DFT results

Crystal & Symmetry & Case & Method & Remark & Result \\
\hline
diamond cubic Si & Fd-3m & Au on Si's site next to interstitial H, charge -2, C3v symmetry, local vibrational mode: the only one, mainly a stretch of Au-H & r²SCAN & - & harm. freq. 1940 1/cm; harmonic mode frequency ω (64-site supercell, Brillouin zone sampled at one point) 1936 1/cm; harmonic LVM frequency ω after D-for-H substitution at the defect 1375 1/cm \\
pristine Ru(0001) & - & band of the Si-C stretch of CH3 bonded to Si (mixed with the rock of CH3 bonded to Ru and Si; one mode per cell) at the reacting site before the step Cl* + SiMe3* → SiMe3Cl (earlier: SiMe3Cl dissociates at its bond to Cl), simulation cell of 1.0 nm² & r2SCAN+rVV10 & such values missed their lab check in r2SCAN+rVV10 & harm. freq. 666 1/cm \\
4H-SiC & P63mc & nitrogen-on-carbon substitution adjacent to an oxygen interstitial defect (N_C–O_i), 4H polytype, charge -1, Cs symmetry, local vibrational mode: the 2nd highest of 2 found about its light atoms, mostly of atoms other than the defect's O and N, in a phonon gap & r²SCAN & its lab check passed, but had no case like this; further local modes may be missing & harm. freq. 664 1/cm; harmonic frequency ω with the defect oxygen atom labeled as ¹⁸O instead of ¹⁶O 663 1/cm; harmonic LVM frequency (defect nitrogen as ¹⁵N instead of ¹⁴N) 662 1/cm \\
gaseous AuF3⁺ & - & doublet, cation of: gold trifluoride & ωB97X-D3(BJ) & - & harm. freq. (mode 1/6, ascending) 112 1/cm; harm. freq. (mode 2/6, ascending) 190 1/cm; harm. freq. (mode 3/6, ascending) 261 1/cm; harm. freq. (mode 4/6, ascending) 662 1/cm; harm. freq. (mode 5/6, ascending) 697 1/cm; harm. freq. (mode 6/6, ascending) 699 1/cm \\